Crystal & Symmetry & Method & Result \\
\hline
Mg$_{2}$Pd$_{3}$In$_{3}$ & P6$_{3}$/mcm & r2SCAN & unscreened plasma energy of free electrons 4.69 eV; least unscreened plasma energy over polarisations 4.62 eV; lowest plasmon 11.91 eV; plasmonic quality −ε1/ε2 at 633 nm 0.72; sunlight absorbed by an opaque piece 31 %; daylight through a 10 nm film 20 % \\
AgSnSe2 & R-3m & r2SCAN & unscreened plasma energy of free electrons 4.80 eV; least unscreened plasma energy over polarisations 4.46 eV; lowest plasmon 1.13 eV; interband onset 1.12 eV; width of clear window above plasmon 0.00 eV; sunlight absorbed by an opaque piece 54 % \\